First-principles data

rhombohedral GeSi7 [R3], (0001) biaxial strain, ε = -1% by PBE (remark: doubtful) => average DOS within approximately ±0.2 eV of the Fermi level 0.111 states/eV per atom